First-principles data

According to r²SCAN, tetragonal intermetallic Ca2CuGa3Al4 [P-4m2, no. 115] has an a of 4.177 Å and a length of lattice vector c of 11.01 Å.
At the r²SCAN level, tetragonal intermetallic V7Pt [I4/mmm, no. 139] shows an a of 4.220 Å, a length of lattice vector c of 11.98 Å, a theoretical density of 8.590 g cm⁻³, a mean distance to the closest neighbouring atom of 2.553 Å and a shortest interatomic distance of 2.532 Å.
At the r²SCAN level, hexagonal HfNiGe (hafnium nickel germanide) [P6_3mc, no. 186] shows an a of 4.064 Å, a length of lattice vector c of 6.470 Å, a theoretical density of 11.12 g cm⁻³, a mean distance to the closest neighbouring atom of 2.484 Å and a shortest interatomic distance of 2.437 Å.
At the r2SCAN+D3(BJ) level, monoclinic HfSbSe4 [C2/m, no. 12] shows an a of 14.08 Å, a cell length b of 3.774 Å, a length of lattice vector c of 6.754 Å, a theoretical density of 6.489 g cm⁻³, a mean distance to the closest neighbouring atom of 2.691 Å and a conventional unit cell angle β of 118.5 °.
According to r²SCAN, gallium substituting for zinc (GaZn) in tetragonal intermetallic TiCu4ZnAl2 [P4/mmm, no. 123] (site fraction 1/4) has an a of 4.021 Å, a length of lattice vector c of 6.524 Å, an average bond length at the dopant site (12 nearest neighbors) of 2.652 Å and a relative change in volume per atom of 0.290 %.
At the PBEsol level, rhenium substituting for manganese (ReMn) (next to 2 Co, 4 Fe and 6 Mn) in orthorhombic intermetallic Mn2FeCo [Pmm2, no. 25] (site fraction 1/16) shows an a of 2.448 Å, a cell length b of 3.896 Å, a length of lattice vector c of 4.271 Å, an average bond length at the dopant site (12 nearest neighbors) of 2.486 Å and a relative change in volume per atom of 1.546 %.
According to PBEsol, orthorhombic intermetallic MnFe3Ni [Fmm2, no. 42] has an a of 2.881 Å, a cell length b of 3.820 Å, a length of lattice vector c of 19.44 Å, a theoretical density of 8.728 g cm⁻³, a mean distance to the closest neighbouring atom of 2.392 Å and an average distance d_avg from Ni to the 14 nearest atoms of 2.556 Å.
At the PBEsol level, Sn substituting for In in CoCuIn [Cmcm] (1 in 8) shows an a of 4.032 Å, a cell length b of 8.451 Å, a length of lattice vector c of 5.001 Å, an average bond length at the dopant site (15 nearest neighbors) of 2.907 Å and a relative change in volume per atom of -0.141 %.
At the PBEsol level, tetragonal intermetallic Mn2Pt3Ni5 [P4/mmm, no. 123] shows an a of 2.685 Å and a length of lattice vector c of 17.11 Å.
At the r²SCAN level, phosphorus substituting for arsenic (PAs) in a sheet of SnAsTe3 (site fraction 1/7) (remark: doubtful: the cells may differ in a second way, such as a distortion that only some of them made, so their differences needn't come from the stated change) shows an a of 4.168 Å, a distance between the outermost atomic planes of 7.350 Å, an average bond length at the dopant site (6 nearest neighbors) of 2.935 Å and a per-atom area change ΔA/A_0 of 1.752 %.
According to r2SCAN+rVV10, bismuth substituting for platinum (BiPt) in rhombohedral platinum diselenide [R-3m, no. 166] (site fraction 1/8) has an a of 3.738 Å, a length of lattice vector c of 33.59 Å, an average bond length at the dopant site (6 nearest neighbors) of 2.798 Å and a relative change in volume per atom of 2.738 %.
At the PBEsol level, platinum substituting for cobalt (PtCo) in hexagonal intermetallic Zr5CoPb3 [P6_3/mcm, no. 193] (site fraction 1/4) shows an a of 8.716 Å, a length of lattice vector c of 5.826 Å, an average bond length at the dopant site (6 nearest neighbors) of 2.701 Å and a relative change in volume per atom of 0.744 %.
According to r²SCAN, gold substituting for zinc (AuZn) in tetragonal CdHgZn2S4 (cadmium mercury zinc sulfide) [P-42m, no. 111] (site fraction 1/8) has an a of 5.664 Å, a length of lattice vector c of 5.643 Å, an average bond length at the dopant site (4 nearest neighbors) of 2.469 Å and a relative change in volume per atom of 0.785 %.
At the r2SCAN+rVV10 level, trigonal Pt4SSe5Te2 [P3m1, no. 156] shows an a of 3.801 Å and a length of lattice vector c of 20.52 Å.
According to r²SCAN, tetragonal intermetallic Hf2CoRh [P4/mmm, no. 123] has an a of 3.186 Å, a length of lattice vector c of 6.373 Å, a theoretical density of 13.32 g cm⁻³, a mean distance to the closest neighbouring atom of 2.741 Å and an average distance d_avg from Rh to the 14 nearest atoms of 2.964 Å.
According to r²SCAN, Au4Cu [I4/mmm] has an a of 2.882 Å and a length of lattice vector c of 19.66 Å.
At the r²SCAN level, tetragonal In6AlSb7 (indium aluminum antimonide) [I-4m2, no. 119] shows an a of 4.599 Å and a length of lattice vector c of 45.43 Å.
According to r²SCAN, trigonal GaAl5P5As [P3m1, no. 156] has an a of 3.896 Å and a length of lattice vector c of 19.07 Å.
According to r²SCAN, germanium substituting for arsenic (GeAs) in orthorhombic ZnSnPAs [I2_12_12_1, no. 24] (site fraction 1/8) has an a of 5.725 Å, a cell length b of 5.735 Å, a length of lattice vector c of 11.65 Å, an average bond length at the dopant site (4 nearest neighbors) of 2.536 Å and a relative change in volume per atom of -0.041 %.
According to r²SCAN, Ga substituting for Ge in LiNbO3-type ZnGeO3 [R3c] (1 in 8) has an a of 5.017 Å, a length of lattice vector c of 13.16 Å, an average bond length at the dopant site (6 nearest neighbors) of 1.985 Å and a relative change in volume per atom of 0.858 %.
At the HSE06 level, trigonal Pb2CdTe3 (lead cadmium telluride) [P-3m1, no. 164] shows an a of 4.508 Å, a length of lattice vector c of 11.01 Å, a theoretical density of 7.794 g cm⁻³, a mean distance to the closest neighbouring atom of 3.152 Å and a shortest interatomic distance of 3.074 Å.
At the r²SCAN level, magnesium substituting for silver (MgAg) (next to 12 Ag) in rhombohedral intermetallic Ag3Cu4 [R-3m, no. 166] (Mg doping level: 16.7%) shows an a of 2.770 Å, a length of lattice vector c of 44.99 Å, an average bond length at the dopant site (12 nearest neighbors) of 2.835 Å and a relative change in volume per atom of 0.677 %.
According to HSE06+D3, hexagonal zirconium diselenide [P-6m2, no. 187] has an a of 3.725 Å, a length of lattice vector c of 26.19 Å, a theoretical density of 5.259 g cm⁻³, a mean distance to the closest neighbouring atom of 2.693 Å and a mean interlayer spacing ⟨d⟩ of 6.547 Å. When ZrSe2 (hexagonal, P-3m1) is measured, the density is 5.48 g/cm³.
According to HSE06, rhombohedral SrCaNCl [R3m, no. 160] has an a of 3.765 Å, a length of lattice vector c of 20.53 Å, a theoretical density of 3.503 g cm⁻³, a mean distance to the closest neighbouring atom of 2.629 Å and a shortest interatomic distance of 2.482 Å.